When cubic iridium(III) sulfate in #230 is calculated with hybrid DFT (HSE06), the formation energy per atom is -1.01 eV atom⁻¹.

We ran DFT-PBEsol on the (100) facet of monoclinic ZnIr3Ti2 in #12 and found that its E_surf is 2.53 J m-2.

When the (001) facet of tetragonal CuSrLiGeSe4 in #82 is calculated with DFT (r2SCAN), the E_surf is 0.44 J m-2.

When FeGa(AsO4)2 in I-4 is calculated with r2SCAN+U, the compression modulus is 21 GPa.

When Ta9In3N4 in P63/mcm is calculated with DFT (r2SCAN), the energy above the lowest-energy combination of other phases is 41 meV per atom.

When monoclinic calcium metaniobate in #14 is calculated with DFT (r2SCAN), the ρ is 4.78 g/cm3 and the cohesion energy is 6.66 eV atom⁻¹. Experiment gives CaNb2O6 (Pbcn) a density of 4.72 g/cm³.

When anti-CdCl2-type cesium monoxide in #166 is calculated with r2SCAN+rVV10, the compression modulus is 14 GPa.

We ran DFT (r2SCAN) on chromium germanium carbide MAX phase in #194 and found that its largest site-resolved magnetic moment is 1.94 Bohr magnetons, its μ_0M_s is 0.00 T, its absolute spin polarisation at the Fermi level is 0.00 % and its energy by which FM order is favored over the best competing order is -52 meV per magnetic atom.

We ran r2SCAN+U on La3Bi5O12 in I-43m and found that its ρ is 7.50 g/cm3 and its energy above the lowest-energy combination of other phases is -37 meV per atom.

When monoclinic MgCa3Li6P2N8 in #6 is calculated with DFT (r2SCAN), the magnetic moment per atom is 0.00 μB per atom.

When the (10-1) facet of monoclinic Bi5Ag6Cs12ICl36 in #12 is calculated with DFT (r2SCAN), the ionisation energy is 5.01 eV.

We ran DFT (r2SCAN) on trigonal Sn4Au3Mn in #156 and found that its magnetic moment per atom is 0.54 μB per atom.

When Ag12PbMg5Ge6Se24 in C2 is calculated with HSEsol, the formation energy per atom is -0.51 eV atom⁻¹.

When Sr3P2H4 in R-3m is calculated with derived from HSE06, and from the study of doping limits (r2SCAN+rVV10, against HSE06's band edges), the energy span from the hole-doping limit to the electron-doping limit is 0.52 eV.

We ran DFT (r2SCAN) on triclinic Al13Ga8Mg2Sr8Li8SiN31 in #1 and found that its compression modulus is 127 GPa.

When trigonal Bi4PbS7 in #164 is calculated with r2SCAN+rVV10, the G-modulus is 22 GPa and the E is 56 GPa.

We ran DFT (r2SCAN) on the (221) facet of cubic AlReMo2 in #225 and found that its E_surf is 2.55 J m-2.

When tetragonal Pt3Ag3O8 in #92 is calculated with DFT (r2SCAN), the formation energy per atom is -0.46 eV atom⁻¹.

We ran r2SCAN+rVV10 on KCuSe in Pnma and found that its compression modulus is 28 GPa.

We ran DFT-PBEsol on tetragonal GaAg9Ru10Zr5Sc10 in #79 and found that its atomic volume is 17.0 Å^3/atom.

We ran DFT (r2SCAN) on orthorhombic CuSi2P3 in #44 and found that its ρ is 3.30 g/cm3, its energy above the lowest-energy combination of other phases is 5 meV per atom, its cohesion energy is 4.17 eV atom⁻¹ and its total density of states (TDOS) at EF is 0.05 per eV per atom.

When monoclinic InCd2CuSe4 in #8 is calculated with r2SCAN+rVV10, the G-modulus is 17 GPa and the E is 47 GPa.

When triclinic Hf5Sc17CsSe24S12 in #1 is calculated with r2SCAN+rVV10, the G-modulus is 33 GPa and the E is 80 GPa.

When monoclinic Ti2Al22NiMg2Na2O41 in #12 is calculated with DFT (r2SCAN), the largest site-resolved magnetic moment is 1.62 Bohr magnetons, the μ_0M_s is 0.00 T and the energy by which FM order is favored over the best competing order is -8 meV per magnetic atom.

We ran DFT (r2SCAN) on trigonal In3Pt2 in #164 and found that its formation energy per atom is -0.57 eV atom⁻¹.

When tetragonal NH4In4I5 in #81 is calculated with DFT (r2SCAN), the formation energy per atom is -0.48 eV atom⁻¹.

When the (0001) surface of HfSi2N4 in P-3m1 is calculated with HSE06, as a correction to r2SCAN+rVV10, the ionisation energy (IE) of the most stable crystal face calculated with HSE06 is 7.07 eV and the HSE06 electron affinity is 4.97 eV.

When Pt2In2O7 in Fd-3m is calculated with DFT (r2SCAN), the atomic volume is 11.3 Å^3/atom.

When rhombohedral lithium zinc vanadate in #146 is calculated with DFT (r2SCAN), the magnetic moment per atom is 0.00 μB per atom.

We ran r2SCAN+rVV10 on trigonal Ba6P2S3 in #164 and found that its G-modulus is 19 GPa and its E is 49 GPa.

When trigonal Zr2TlCSe2 in #164 is calculated with DFT (r2SCAN), the atomic volume is 20.7 Å^3/atom.

We ran DFT (r2SCAN) on the (107) facet of tetragonal Cu6Cs2S5 in #139 and found that its E_surf is 0.26 J m-2.